Simulation summary

BiYO3 (P3m1), (11-20) surface, 3.8 Å film | HSE06@PBE | E_vac − E_CBM 1.78 eV
intermetallic PtNiCu2 (Cm) | PET-OMat-S (machine-learned potential) (remark: without LO-TO splitting) | top zone-centre optical mode 252 cm⁻¹